Computed values

Compound	Case	Method	Remark	Result
amorphous HfO₂ with 6.7 OH per 100 Å² of surface	reaction [C6H6N]* + HfCp2Cl2 → Cl* + [C6H6N]Hf(C5H5)2Cl (HfCp2Cl2 = dichlorobis(cyclopentadienyl)hafnium) at a full inhibitor layer of aniline (bound by aniline + OH* → C6H6N* + H2O; 4.2 per nm²), less one molecule per cell,, surface cell area 1.19 nm², p = 10 Pa	transition-state theory on r2SCAN+rVV10	not checked against measurements; one patch of a glass that a learned potential made; with estimated vibrations	Arrhenius desorption energy E_des of the gaseous product, T = 250 °C 1.23 eV; log10 of the product desorption prefactor in s⁻¹ (250 °C) 17.9; lg(k_des/s⁻¹) for gaseous product desorption, T = 250 °C 6.0
amorphous SiO₂ with 4.1 OH per 100 Å² of surface	reaction [C2H3O2]* + WCl5 → Cl* + [C2H3O2]WCl4 at a full inhibitor layer of acetic acid (bound by AcOH + OH* → C2H3O2* + H2O; 3.4 per nm²), surface cell area 1.45 nm², p = 10 Pa	transition-state theory on rev-vdW-DF2//r2SCAN+rVV10	not checked against measurements; one patch of a glass that a learned potential made; the slab has a lower form; with estimated vibrations	Arrhenius desorption energy E_des of the gaseous product, T = 400 °C 0.67 eV; lg(k_des/s⁻¹) for gaseous product desorption, T = 400 °C 13.0
OH-terminated a-WO₃ (4.1 OH/nm²) as a model for tungsten native oxide	reaction O-H* + Hf(OiPr)4 → O-Hf(OiPr)3* + iPrOH (Hf(OiPr)4 = tetraisopropoxohafnium), surface cell area 1.46 nm², p = 10 Pa	transition-state theory on optB88-vdW//r2SCAN+rVV10	not checked against measurements; an upper limit; one patch of a glass that a learned potential made; other bonds change too	Arrhenius desorption energy E_des of the gaseous product, T = 250 °C 1.17 eV; lg(k_des/s⁻¹) for gaseous product desorption, T = 250 °C 7.2
OH- and NH-terminated β-Si₃N₄(0001) (6.0 OH/nm², 6.0 NH/nm²)	reaction O-H* + Hf(OiPr)4 → O-Hf(OiPr)3* + iPrOH (Hf(OiPr)4 = tetraisopropoxohafnium), surface cell area 1.50 nm², p = 10 Pa	transition-state theory on r2SCAN+rVV10	not checked against measurements; the slab has a lower form	Arrhenius desorption energy E_des of the gaseous product, T = 250 °C 0.83 eV; log10 of the product desorption prefactor in s⁻¹ (250 °C) 18.6; lg(k_des/s⁻¹) for gaseous product desorption, T = 250 °C 10.6
amorphous Al2O3 with 7.2 OH per nm²	reaction O-H* + Si2H6 → O-SiH3* + SiH4, 1.11 nm² cell, gas at 10 Pa	transition-state theory on r2SCAN+rVV10	not checked against measurements; one patch of a glass that a learned potential made; other bonds change too; the slab has a lower form	Arrhenius desorption energy E_des of the gaseous product, T = 250 °C 0.15 eV; log10 of the product desorption prefactor in s⁻¹ (250 °C) 13.6; lg(k_des/s⁻¹) for gaseous product desorption, T = 250 °C 12.2
AlN(0001) slab in which three of every four top aluminum atoms carry NH₂ and the fourth carries NH₃	reaction N-H* + SiMe3(NMe2) → N-SiMe3* + HNMe2 (SiMe3(NMe2) = (dimethylamino)trimethylsilane), surface cell area 1.00 nm², p = 10 Pa	transition-state theory on HSE06-D3(BJ)//r2SCAN+rVV10	not checked against measurements; the polar slab has an unscreened field	Arrhenius desorption energy E_des of the gaseous product, T = 250 °C 0.34 eV; lg(k_des/s⁻¹) for gaseous product desorption, T = 250 °C 12.4
hydroxylated rutile SnO2(110), with 4.7 terminal OH and 4.7 bridging OH per nm²	reaction OH* + BuSH → SBu* + H2O (BuSH = butanethiol), surface cell area 1.29 nm², p = 10 Pa	transition-state theory on optB88-vdW//r2SCAN+rVV10	not checked against measurements; sensitive to the slab's thickness	Arrhenius desorption energy E_des of the gaseous product, T = 250 °C 0.46 eV; lg(k_des/s⁻¹) for gaseous product desorption, T = 250 °C 11.1
native cobalt oxide, modelled as wurtzite CoO(0001) with 5.7 bridging OH/nm²	reaction Ru(EtCp)2 → C14H17Ru* + H* (by C-H scission, and then H2O leaves to the gas; Ru(EtCp)2 = bis(ethylcyclopentadienyl)ruthenium) at a full inhibitor layer of acetylacetone (enol) (bound by Hacac + OH* → C5H7O2* + H2O; 2.8 per nm²), less one molecule per cell,, surface cell area 1.40 nm², p = 10 Pa	transition-state theory on r2SCAN+rVV10	not checked against measurements; with estimated vibrations	Arrhenius desorption energy E_des of the gaseous product, T = 250 °C 0.88 eV; log10 of the product desorption prefactor in s⁻¹ (250 °C) 17.1; lg(k_des/s⁻¹) for gaseous product desorption, T = 250 °C 8.7
clean (100)-oriented TiN surface	reaction [C2H3O2]* + Ru(C6H6)(chd) → [C2H3O2]Ru(C6H6)* + chd (Ru(C6H6)(chd) = (benzene)(1,3-cyclohexadiene)ruthenium) at a full inhibitor layer of acetic acid (bound by AcOH → C2H3O2* + ½ H2; 5.6 per nm²), surface cell area 1.78 nm², p = 10 Pa	transition-state theory on r2SCAN+rVV10	not checked against measurements; a spectator ligand has slipped on or left its metal; with estimated vibrations	Arrhenius desorption energy E_des of the gaseous product, T = 250 °C 0.51 eV; log10 of the product desorption prefactor in s⁻¹ (250 °C) 15.8; lg(k_des/s⁻¹) for gaseous product desorption, T = 250 °C 10.9
clean Mo(110) surface	reaction [C4H9S]* + InMe3 → Me* + [C4H9S]InMe2 (InMe3 = trimethylindium) at a full inhibitor layer of butanethiol (bound by BuSH → C4H9S* + ½ H2; 5.9 per nm²), surface cell area 1.54 nm², p = 10 Pa	transition-state theory on r2SCAN+rVV10	not checked against measurements; other bonds change too; with estimated vibrations	Arrhenius desorption energy E_des of the gaseous product, T = 250 °C 0.96 eV; log10 of the product desorption prefactor in s⁻¹ (250 °C) 20.4; lg(k_des/s⁻¹) for gaseous product desorption, T = 250 °C 11.2
Cu₂O(100) with bridging OH at an areal density of 5.6/nm², standing in for copper's native oxide	reaction OH* + aniline → NHPh* + H2O, surface cell area 1.43 nm², p = 10 Pa	transition-state theory on r2SCAN+rVV10	not checked against measurements	Arrhenius desorption energy E_des of the gaseous product, T = 250 °C 0.50 eV; log10 of the product desorption prefactor in s⁻¹ (250 °C) 15.5; lg(k_des/s⁻¹) for gaseous product desorption, T = 250 °C 10.7
clean Ru(0001) surface	reaction [C2H5O]* + Ru(dmbd)(CO)3 → [C2H5O]Ru(dmbd)(CO)2* + CO (Ru(dmbd)(CO)3 = tricarbonyl(2,3-dimethylbutadiene)ruthenium) at a full inhibitor layer of ethanol (bound by EtOH → C2H5O* + ½ H2; 5.7 per nm²), less one molecule per cell,, surface cell area 1.57 nm², p = 10 Pa	transition-state theory on rev-vdW-DF2//r2SCAN+rVV10	not checked against measurements; with estimated vibrations	Arrhenius desorption energy E_des of the gaseous product, T = 250 °C 1.12 eV; lg(k_des/s⁻¹) for gaseous product desorption, T = 250 °C 4.2
amorphous TiO₂ with 4.1 OH per 100 Å² of surface	reaction O-H* + Hf(NMe2)4 → O-Hf(NMe2)3* + HNMe2 (Hf(NMe2)4 = tetrakis(dimethylamido)hafnium) at a full inhibitor layer of butanethiol (bound by BuSH + OH* → C4H9S* + H2O; 2.7 per nm²), less one molecule per cell,, surface cell area 1.46 nm², p = 10 Pa	transition-state theory on HSE06-D3(BJ)//r2SCAN+rVV10	not checked against measurements; one patch of a glass that a learned potential made; with estimated vibrations	Arrhenius desorption energy E_des of the gaseous product, T = 250 °C 0.62 eV; lg(k_des/s⁻¹) for gaseous product desorption, T = 250 °C 12.1
amorphous Ta₂O₅ with 4.7 OH per 100 Å² of surface	reaction O-H* + HfCp(NMe2)3 → O-Hf(C5H5)(NMe2)2* + HNMe2 (HfCp(NMe2)3 = (cyclopentadienyl)tris(dimethylamido)hafnium), surface cell area 1.27 nm², p = 10 Pa	transition-state theory on r2SCAN+rVV10	not checked against measurements; an upper limit; one patch of a glass that a learned potential made; the slab has a lower form	Arrhenius desorption energy E_des of the gaseous product, T = 250 °C 0.83 eV; log10 of the product desorption prefactor in s⁻¹ (250 °C) 18.8; lg(k_des/s⁻¹) for gaseous product desorption, T = 250 °C 10.7
amorphous InGaZnO₄ with 6.9 OH per 100 Å² of surface	reaction O-H* + Ru(EtCp)2 → O-Ru(EtCp)* + EtCpH (Ru(EtCp)2 = bis(ethylcyclopentadienyl)ruthenium), surface cell area 1.16 nm², p = 10 Pa	transition-state theory on HSE06-D3(BJ)//r2SCAN+rVV10	not checked against measurements; one patch of a glass that a learned potential made; the slab has a lower form	Arrhenius desorption energy E_des of the gaseous product, T = 250 °C 1.49 eV; lg(k_des/s⁻¹) for gaseous product desorption, T = 250 °C 5.0